Mg2CdZn5Se8 (R3m) (-1% biaxial strain in the (0001) plane) was studied in PBE, where its electron effective mass equals 0.11 m_0.